Simulation summary

[DFT (r2SCAN)] tetragonal Ru2Al3 (I4/mmm), zirconium diffusion via vacancies, starting from Zr_Ru + V_Ru, lowest-energy pair with Zr moved to the Al site (remark: not checked against measurements; activation energies built on it missed their lab check): migration barrier (within the (001) plane) = 3.04 eV, upper bound on the migration barrier (in all three dimensions) = 6.86 eV, top of the highest hop in which the guest moves (above the lowest guest-vacancy pair) = 3.04 eV
[r2SCAN+rVV10] HfCp(NMe2)3 adsorbed on aminated monoclinic HfO2(001), with 3.8 bridging NH2 and 3.8 bridging OH per nm², molecularly adsorbed at 0.95 per nm² (remark: the surface is metastable, as it has a lower form): shortest hydrogen bond (N-H···N, from the surface's H to the acceptor) = 2.31 Å, largest change in Hf-C bond length on adsorption = -0.044 Å, largest change in Hf-N bond length on adsorption = 0.021 Å
[r2SCAN+rVV10] Li/Si co-doped zinc-blende GaN (8.33% Li and 16.7% Si, as fractions of cation sites), zero stress, one Ga36Si8Li4N48 special quasirandom structure (SQS): effective coordination number of N = 3.7, mean bond length of N = 1.895 Å
[rev-vdW-DF2] Al(CH3)2 adsorbed on the Ir-precovered (15.6 nm⁻²), Al/Ir-terminated (110) surface of IrAl, A = 1.02 nm² (remark: this method missed its lab check on clean surfaces; an adsorbed state may be short-lived): formation energy (against Al(s), CH4(g) and H2(g)) = -1.02 eV, change in adsorption energy from the clean surface (positive if weaker) = -0.54 eV
[RPBE//rev-vdW-DF2] reaction Ru(chd)* → Ru* + chd* on Al/Ru-terminated RuAl(110), chd: 1,3-cyclohexadiene: activation barrier from the adsorbed reactant = 1.22 eV
[RPBE//rev-vdW-DF2] adsorbed CO2 on Ir(211) with preadsorbed O at 9.1 atoms/nm², A = 1.09 nm² (remark: the same calculation in rev-vdW-DF2 missed its lab check on clean surfaces; the layer has a lower arrangement that the search missed; the search may have missed a lower arrangement of the layer): adsorption energy (negative if bound) = 0.12 eV
[r2SCAN-D4//ωB97X-D3(BJ)] gas-phase conversion of Sn(CH3)4 to Sn(CH3CH2O)(CH3)3 via protonolysis by CH3CH2OH with release of CH4 (remark: the same calculation in ωB97M-V missed its lab check on activation energies): activation enthalpy at 298 K (from separated reactants, singlet path) = 109.8 kJ/mol
[DFT (r2SCAN)] 4H-silicon carbide (P6_3mc), defect pair of vanadium replacing silicon and germanium replacing silicon, 4H polytype, charge +1, on the Si site with 4 C at 1.89 to 1.90 Å and the Si site with 4 C at 1.88 to 1.89 Å, atom: C with 2 Si at 1.89 Å, 1 V at 1.92 Å and 1 Ge at 1.99 Å, 1.9 Å from the defect: Bader charge of C (ground state) = -2.07 e, change in the Bader charge of C (from the perfect crystal) = 0.70 e
[r2SCAN+rVV10] wurtzite Al0.67Sc0.33N(0001) capacitor with short-circuited Ni(111) electrodes, monodomain layer 8 cation planes thick, lower-fraction cation ordered into zigzag chains, abrupt junctions, fcc Ni strained to be commensurate with the layer, plane index rising toward the interface P points to (remark: not checked against measurements): mean cation Bader charge in cation plane 7 = 2.23 e, mean cation Bader charge in cation plane 8 = 2.15 e
[hybrid DFT (HSE06)] cubic yttrium oxide, defect pair of a hydrogen interstitial and nitrogen replacing oxygen, charge -1, spin 1/2, about C1 symmetry, nucleus: Y with 5 O at 2.24 to 2.39 Å, 1 N at 2.43 Å and 1 H at 2.53 Å, with the most spin (remark: hardly checked against measurements for such a metal; this charge is never the stable one; the orbital term is left out, and may be large; the isotropic part lacks core polarization): principal ⁸⁹Y hyperfine value (smallest in size) = -25.6 MHz, principal ⁸⁹Y hyperfine value (middle in size) = -26.9 MHz, principal ⁸⁹Y hyperfine value (largest in size) = -37.3 MHz
[RPBE//rev-vdW-DF2] reaction CH3OH* → CH3* + OH* on Ru(0001) precovered with 1.9 (MeCp) per nm², A = 1.59 nm² (remark: the clean surface's cell may differ in width): energy of the transition state less that on the clean surface, both relative to the gas = -0.04 eV
[transition-state theory on r2SCAN+rVV10] one sodium atom adsorbed on a graphene sheet (remark: this method missed its lab check on barriers): rate per path of hopping in the easiest direction (25 °C) = 1.2e+11 s⁻¹, rate per path of hopping in the easiest direction (100 °C) = 2.7e+11 s⁻¹
[r2SCAN with HSE06 band edges] B-niobium pentoxide (C2/c), yttrium replacing niobium (remark: a further charge may be stable): highest stable charge = 0.00 e, lowest stable charge = -2 e
[rev-vdW-DF2] SiH2I2 on Si-terminated TaSi2(10-12) with 7.9 preadsorbed CH3O per nm², A = 1.53 nm² (remark: the surface itself rearranges; the layer rearranges into a lower form than its reference; an adsorbed state may be short-lived; it may split as it lands; the layer has a lower arrangement that the search missed; the search may have missed a lower arrangement of the layer; may include a further rebuilding of the surface): net Bader charge on the adsorbate = 0.03 e, work function change on adsorption = -0.01 eV, highest harmonic wavenumber of the adsorbate = 2190 cm-1
[DFT (r2SCAN)] cubic gallium phosphide (F-43m), Mg substituting for Ga at the P core of a 30° Shockley partial, Burgers vector 1/6⟨112⟩, line along ⟨110⟩, glide plane (111), core structure: glide set, with its core atoms paired along the line, one defect per 15.4 Å of line: distance from Mg to its nearest atom (at the core, charge -1) = 2.48 Å, Löwdin charge of Mg (at the core, charge -1) = 1.45 e, distance of its best site from the core's centre (charge -1) = 1.8 Å, excess Voronoi volume of its best site in the clean core (charge -1) = 9.5 %
[r2SCAN+rVV10] amorphous phase of Zr2Al2O7, reaction Al-O + HCl → Al-Cl + H-O of one molecule with one Al-O bond, at one 1.78 Å bond of the attacked AlO4 unit, selected for low transition-state energy, the leaving O bound to 1 Al and 2 Zr at 93° and 104° from the bond (remark: a learned potential made the glass; other bonds change too; the molecule falls apart with no barrier; the attacked bond doesn't fully break): zero-point correction to the reaction energy (from the free gas and the empty glass) = 0.16 eV
[transition-state theory on r2SCAN+rVV10] chlorinated α-Al2O3(0001), with 5.1 terminal Cl and 5.1 bridging OH per nm², reaction O-H* + Ti(OiPr)4 → O-Ti(OiPr)3* + iPrOH (first ligand exchange), surface supercell of 1.37 nm² (remark: this method missed its lab check on barriers; a higher saddle may lie on the way; a lower path may exist; the saddle covers only a later part of the step): log10 of the rate constant of crossing the barrier in s⁻¹ (from an intermediate, 100 °C) = -30.9, log10 of the rate constant of crossing the barrier in s⁻¹ (from an intermediate, 200 °C) = -21.5, log10 of the rate constant of crossing the barrier in s⁻¹ (from an intermediate, 300 °C) = -15.4, log10 of the rate constant of crossing the barrier in s⁻¹ (from an intermediate, 400 °C) = -11.1
[DFT-PBEsol] otherwise clean Si(001)-2×1, with its top layer of Ge, band of the bend of SiH bonded to two Ge and Si (one mode per cell) at the reacting site after the step SiH2* → SiH* + H* (bridging neighbouring atoms of two dimers in one row (Ge and Ge)), simulation cell of 2.4 nm² (remark: not checked against measurements; the product may have lower forms; rough, from few k-points): infrared intensity (per cell, summed over both in-plane directions) = 450 km/mol
[r2SCAN+rVV10] Ge(100)-(2×1), with one F on each dimer atom, etch step Br2(g) → Br (on a further Ge and a further Ge) + Br (on the site's own Ge), with the surface's Ge-Ge parted, and Ge-F formed (the first reaction of Br2 near the Ge-Ge back bond of (*Ge)2GeF2; once the site has reacted with 1 F2), 1.28 nm² cell: Br-Br distance at the transition state (a bond that the reaction breaks) = 2.59 Å
[rev-vdW-DF2] HCOOH* on Rh(211) at an EtCp precoverage of 1.7 nm⁻², A = 1.78 nm² (remark: this method missed its lab check on clean surfaces): adsorption energy (negative if bound) = -1.00 eV
[ωB97M-V//ωB97X-D3(BJ)] gas-phase dissociation MnEt(CO)5⁺ → MnEt(CO)4 + CO⁺ (remark: not checked against measurements; the double hybrid and the other functionals disagree): dissociation energy at 0 K = 7.26 eV
[DFT (r2SCAN)] antipolar o-ZrO2 (Pbca) with 9.38% of cation sites occupied by Sc and 9.38% by V, zero stress, one Zr26Sc3V3O64 special quasirandom structure (SQS) (remark: not checked against measurements): energy relative to the polar Pca21 phase = 29.4 meV per formula unit
[r2SCAN+rVV10] perovskite BaZrO3 with 1 La for Ba and 1 N for O in 8 formula units, lowest arrangement found, stress-free, space group C2, pseudocubic axes a ≤ b ≤ c (remark: not checked against measurements): lattice constant a = 4.172 Å, lattice constant b = 4.172 Å, lattice constant c = 4.207 Å, volume per formula unit = 73.22 Å³, mean bond angle at the anions that join octahedra = 167.6 degrees, largest deviation of a cell angle from 90° = 0.1 degrees
[optB88-vdW//rev-vdW-DF2] NH2 adsorbed on Si-terminated NbSi2(10-12) precovered with 5.9 N per nm², 1.53 nm² cell (remark: the same calculation in rev-vdW-DF2 missed its lab check on clean surfaces; the surface itself rearranges; the layer has a lower arrangement that the search missed): formation energy (against NH3(g) and H2(g)) = -1.24 eV, change in adsorption energy from the clean surface (positive if weaker) = 0.05 eV
[RPBE on r2SCAN+rVV10 geometries] tetragonal-phase (P4mm) BaTiO3 (001) capacitor with a SrO-ended SrRuO3(001) lower electrode and a SrO-ended SrMoO3(001) upper electrode, shorted, 17 cation planes thick, ending in TiO2, cubic perovskite SrRuO3 and cubic perovskite SrMoO3 strained to fit the film, abrupt single-domain model, polarized away from the top interface, reached by spontaneous reversal from the opposite polarity (remark: the same calculation in HSE06 missed its lab check; sensitive to the k-mesh; sensitive to spin; a band edge is near the Fermi level in r2SCAN+rVV10, so carriers may spill into the film): electron barrier (interface that the polarization points away from) = 0.30 eV, electron barrier (interface that the polarization points toward) = 0.06 eV, hole barrier (interface that the polarization points away from) = 1.60 eV, hole barrier (interface that the polarization points toward) = 1.84 eV
[hybrid DFT (HSE06)] monoclinic gallium oxide, mercury replacing gallium, charge +1, spin 1, on the Ga site with 6 O at a mean 2.00 Å, about Cs symmetry, nucleus: O with 2 Ga at 1.86 to 1.97 Å and 1 Hg at 2.15 Å, 2.15 Å from the atom with the most spin, mean of 2 alike: net p spin on the atom (in its PAW sphere) = 0.288 electrons
[G0W0@ωB97X-D3(BJ)//ωB97X-D3(BJ)] gaseous acnac, name: the neutral radical of the 4-methylamino-3-penten-2-onato ligand (remark: not checked against measurements): binding energy of occupied level 13 (counted from the highest, with levels of like energy grouped) = 14.7 eV, binding energy of occupied level 14 (counted from the highest, with levels of like energy grouped) = 15.0 eV, binding energy of occupied level 15 (counted from the highest, with levels of like energy grouped) = 15.3 eV, binding energy of occupied level 16 (counted from the highest, with levels of like energy grouped) = 15.7 eV, binding energy of occupied level 17 (counted from the highest, with levels of like energy grouped) = 15.9 eV, binding energy of occupied level 18 (counted from the highest, with levels of like energy grouped) = 16.6 eV
[PBE0-D3(BJ)//ωB97X-D3(BJ)] pre-reaction complex of the gas-phase protolysis W(CH3)6 + HCOOH → W(HCOO)(CH3)5 + CH4, singlet state (remark: not checked against measurements): enthalpy at 298 K relative to the separated reactants = -6.1 kJ/mol
[DFT-PBEsol] β-Si3N4(0001) with 6.0 NH2 and 6.0 NH per nm², band of the antisymmetric N-H stretch of weakly hydrogen-bonded NH2 bonded to Hf and Si (the higher in wavenumber of 2 such; one mode per cell) at the reacting site before the step N-HfCl(NH2)2* + NH3 → N-Hf(NH2)3* + HCl (earlier: HfCl4 binds at N-H and loses Cl as HCl, then NH3 replaces the grafted group's Cl with NH2, releasing HCl (twice)), 1.5 nm² cell (remark: not checked against measurements): infrared intensity (per cell, field normal to the surface) = 10 km/mol
[binary-encounter-Bethe (BEB) theory on Hartree-Fock orbitals with an ωB97M-V threshold] gaseous Ti(C5Me5)H3, name: trihydrido(pentamethylcyclopentadienyl)titanium (remark: not checked against measurements): total electron-impact ionization cross section at 10 eV = 0.574 Å², total electron-impact ionization cross section at 12 eV = 1.65 Å², total electron-impact ionization cross section at 15 eV = 4.01 Å², total electron-impact ionization cross section at 20 eV = 10.0 Å², total electron-impact ionization cross section at 30 eV = 18.9 Å², total electron-impact ionization cross section at 50 eV = 26.3 Å²
[hybrid DFT (HSE06)] rutile TiO2 (P42/mnm), Pt on Ti's site, net spin 0 μB at charge 0 and 1 μB at charge -1 (remark: depends on the cell's size; such energies were too low in their lab check): vertical photoionization energy (electron release from charge -1) = 1.36 eV
[HSE06-D3(BJ)//r2SCAN+rVV10] (101) surface of α-cristobalite SiO2 with 4.9 Q³ silanols per nm², reaction O-Al(NMe2)2* + H2O → O-Al(NMe2)(OH)* + HNMe2 (co-reactant's ligand exchange; following O-H* + Al(NMe2)3 → O-Al(NMe2)2* + HNMe2; the grafted Al is bonded to one O and one OH of the surface), simulation cell of area 1.63 nm² (remark: r2SCAN+rVV10 missed its lab check on barriers; a barrierless path may exist): activation barrier (from the adsorbed state) = 0.02 eV, transition-state energy (relative to the separated reactants) = -0.78 eV, reverse barrier (from the adsorbed products) = 1.01 eV